{"compound": "Zn on Al's site near the interface of amorphous Al2O3 on amorphous InGaZnO4", "system": "5.0 Å into the amorphous Al2O3 from interface 1, at a site bonded to 5 O", "method": "r2SCAN", "remark": "one site in one model; one charge is only metastable; the glass itself may hold the carrier; the same calculation in HSE06 missed its lab check", "transition level above valence band of amorphous InGaZnO4 (+1/0) [eV]": -0.11}
{"compound": "interstitial O near the interface of amorphous HfO2 on amorphous InGaZnO4", "system": "0.7 Å into the amorphous InGaZnO4 from interface 2, bonded to 1 Hf + 1 In + 1 O at charge +1, bonded to 2 Hf + 1 In at charge -2", "method": "HSE06", "remark": "one site in one model; one charge is only metastable; the glass itself may hold the carrier; this method missed its lab check", "transition level above valence band of amorphous InGaZnO4 (0/-1) [eV]": 2.94, "transition level below conduction band of amorphous InGaZnO4 (0/-1) [eV]": -0.31, "transition level above valence band of amorphous HfO2 (0/-1) [eV]": 2.40, "transition level below conduction band of amorphous HfO2 (0/-1) [eV]": 3.15}
{"compound": "Zn on Si's site near the interface of amorphous SiO2 on amorphous InGaZnO4", "system": "0.8 Å into the amorphous SiO2 from interface 2, at a site bonded to 4 O", "method": "HSE06", "remark": "one site in one model; includes a wider rearrangement of the stack; involves a charge at which the stack's own anions bond to each other; not converged with the cell's size; this method missed its lab check", "transition level above valence band of amorphous InGaZnO4 (0/-2) [eV]": 1.74, "transition level below conduction band of amorphous InGaZnO4 (0/-2) [eV]": 0.88, "transition level above valence band of amorphous SiO2 (0/-2) [eV]": 2.85, "transition level below conduction band of amorphous SiO2 (0/-2) [eV]": 4.62}